Simulation summary

Calculations on an YGe(100) slab [Pnma, orthorhombic] (d_slab = 3.9 Å) with optB86b-vdW yield a density of states N(E) averaged over approximately E_F ± 0.2 eV of 1.154 states/eV per atom. Calculations on a PdPtHfMg(110) slab [F4̄3m, cubic] (d_slab = 9.1 Å) with hybrid DFT (HSE06) (remark: doubtful) yield a density of states N(E) averaged over approximately E_F ± 0.2 eV of 0.517 states/eV per atom. Calculations on an AlIrTcTa(110) slab [F4̄3m, cubic] (d_slab = 13.1 Å) with r²SCAN+SOC yield a density of states N(E) averaged over approximately E_F ± 0.2 eV of 0.373 states/eV per atom. Calculations on a film, in (110) orientation, of In₃Hf₅ (slab thickness ca. 11 Å, Miller indices {100} in the underlying cubic lattice, Mg substitution at the outermost In positions) with WC yield a density of states N(E) averaged over approximately E_F ± 0.2 eV of 1.221 states/eV per atom. With hybrid DFT (HSE06), we obtain for AlCrTi₄C₂ [P6̄m2, hexagonal] a density of states N(E) averaged over approximately E_F ± 0.2 eV of 0.357 states/eV per atom, a spin polarization around the Fermi energy of 29.34 % and a maximum atom-resolved spin moment of 3.300 μ_B. Calculations on the (100) surface of YRh2Sn [I4/mmm] (6.7 Å film) with DFT (r2SCAN) (remark: doubtful) yield a density of states N(E) averaged over approximately E_F ± 0.2 eV of 0.620 states/eV per atom. Calculations on the (100) surface of YVGe [P4/nmm] (7.7 Å film) with DFT-PBEsol yield a density of states N(E) averaged over approximately E_F ± 0.2 eV of 0.841 states/eV per atom and a maximum atom-resolved spin moment of 0.000 μ_B. Calculations on the (100) surface of YRh2As2 [P4/nmm] (8.3 Å film) with AM05 yield a density of states N(E) averaged over approximately E_F ± 0.2 eV of 0.583 states/eV per atom. Calculations on a 2D form of ReMoS₃Te [Pmn2₁, orthorhombic] (2-layer) with r²SCAN+D3(BJ) (remark: doubtful: the differences between the cells may be largely numerical noise or rounding) yield a density of states N(E) averaged over approximately E_F ± 0.2 eV of 0.578 states/eV per atom. With DFT (r2SCAN), we obtain for a NbTiC(112̄0) slab [R3m, rhombohedral] (d_slab = 7.7 Å) a density of states N(E) averaged over approximately E_F ± 0.2 eV of 0.818 states/eV per atom. Calculations on a film, in (100) orientation, of Nb₈Ta (thickness of about 10 Å, with substitution of the outermost Nb by Hf) with DFT (r2SCAN) yield a density of states N(E) averaged over approximately E_F ± 0.2 eV of 1.212 states/eV per atom. With MS1, we obtain for Rh₂LaSbAs [P4/nmm, tetragonal] a density of states N(E) averaged over approximately E_F ± 0.2 eV of 0.620 states/eV per atom. Calculations on a SnAg₄Se₅(001) slab [I4/m, tetragonal] (d_slab = 8.2 Å) with BEEF-vdW yield a density of states N(E) averaged over approximately E_F ± 0.2 eV of 0.575 states/eV per atom. Calculations on a Ga₂IrLa₅(010) slab [Pbam, orthorhombic] (d_slab = 6.0 Å) with HSE12s yield a density of states N(E) averaged over approximately E_F ± 0.2 eV of 0.781 states/eV per atom. Calculations on the (10-10) surface of Sc6ZnTe2 [P-62m] (13.3 Å film) with DFT (LDA) yield a density of states N(E) averaged over approximately E_F ± 0.2 eV of 1.405 states/eV per atom. With hybrid DFT (HSE06), we obtain for the (110) surface of Hf3ZnO [Cmcm] (6.4 Å film) a density of states N(E) averaged over approximately E_F ± 0.2 eV of 0.750 states/eV per atom. Calculations on an AlPdPtMg(110) slab [F4̄3m, cubic] (d_slab = 8.7 Å) with hybrid DFT (HSE06) yield a density of states N(E) averaged over approximately E_F ± 0.2 eV of 0.305 states/eV per atom. Calculations on a NbHf₂TiC₄(112̄0) slab [R3m, rhombohedral] (d_slab = 4.8 Å) with DFT-PBEsol yield a density of states N(E) averaged over approximately E_F ± 0.2 eV of 0.430 states/eV per atom. Calculations on a film, in (100) orientation, of Tc₂P₃ (thickness of about 10 Å, with substitution of the outermost P by As) with hybrid DFT (HSE06) yield a density of states N(E) averaged over approximately E_F ± 0.2 eV of 0.355 states/eV per atom. Calculations on a RhTi₅Sb₂(101) slab [I4/mcm, tetragonal] (d_slab = 9.2 Å) with DFT-PBEsol yield a density of states N(E) averaged over approximately E_F ± 0.2 eV of 1.337 states/eV per atom. Calculations on ErAuSn [P63mc] with DFT (r2SCAN) (remark: doubtful: the average over energy may be far from the value at the Fermi level itself, and can even change the other way) yield a density of states N(E) averaged over approximately E_F ± 0.2 eV of 2.115 states/eV per atom. Calculations on InAg₂Au [I4/mmm, tetragonal] with TM yield a density of states N(E) averaged over approximately E_F ± 0.2 eV of 0.305 states/eV per atom and a mean Fermi speed of 11.14 10⁵ m/s. Calculations on an AlZn₃Ag₃(0001) slab [P6₃/m, hexagonal] (d_slab = 6.7 Å) with DFT (r2SCAN) (remark: doubtful) yield a density of states N(E) averaged over approximately E_F ± 0.2 eV of 0.331 states/eV per atom. Calculations on a (110) film of Ni4Zn (about 12 Å thick ({210} on the underlying cubic axes)) with HISS yield a density of states N(E) averaged over approximately E_F ± 0.2 eV of 0.193 states/eV per atom, a spin polarization around the Fermi energy of 15.99 % and a maximum atom-resolved spin moment of 0.982 μ_B.